Simulation summary

Si(001) 2×1 surface without co-adsorbates, reaction SiH3* → SiH2* + H* (decomposition of an adsorbed fragment; the group's H moves to a surface Si atom that is bonded to its site, and its Si atom bonds to a surface Si atom that is bonded to its site) at neighbouring atoms of two dimers in one row (Si-SiH3 and Si-H), 2.36 nm² supercell by transition-state theory on rev-vdW-DF2//r2SCAN+rVV10 (remark: r2SCAN+rVV10 missed its lab check on barriers; a state with two lone dangling bonds may have a lower, spin-polarized form) -> log10 of the rate constant of crossing the barrier in s⁻¹ (400 °C) 8.8, log10 of the rate constant of crossing the barrier in s⁻¹ (600 °C) 9.6, log10 of the rate constant of crossing the barrier in s⁻¹ (800 °C) 10.0, log10 of the rate constant of crossing the barrier in s⁻¹ (1000 °C) 10.3
α-cristobalite SiO2(101) with 4.9 single silanols per nm², reaction O-H* + HfI4 → O-HfI3* + HI (first ligand exchange), 1.63 nm² cell by transition-state theory on HSE06-D3(BJ)//r2SCAN+rVV10 (remark: r2SCAN+rVV10 missed its lab check on barriers; a lower path may exist; the products lie above the transition state) -> log10 of the rate constant of crossing the barrier in s⁻¹ (from the adsorbed state, 100 °C) 7.2, log10 of the rate constant of crossing the barrier in s⁻¹ (from the adsorbed state, 200 °C) 8.2, log10 of the rate constant of crossing the barrier in s⁻¹ (from the adsorbed state, 300 °C) 8.9, log10 of the rate constant of crossing the barrier in s⁻¹ (from the adsorbed state, 400 °C) 9.3
otherwise clean 1 ML Ge/Si(001)-(2×1), reaction GeH2* → GeH* + H* (decomposition of an adsorbed fragment; the group's H moves to a surface Ge atom that is two bonds from its site) bridging the two atoms of one dimer (Ge and Ge), 2.36 nm² supercell by transition-state theory on RPBE//r2SCAN+rVV10 (remark: r2SCAN+rVV10 missed its lab check on barriers; a lower path may exist; a state with two lone dangling bonds may have a lower, spin-polarized form) -> log10 of the rate constant of crossing the barrier in s⁻¹ (400 °C) 6.4, log10 of the rate constant of crossing the barrier in s⁻¹ (600 °C) 7.9, log10 of the rate constant of crossing the barrier in s⁻¹ (800 °C) 8.9, log10 of the rate constant of crossing the barrier in s⁻¹ (1000 °C) 9.6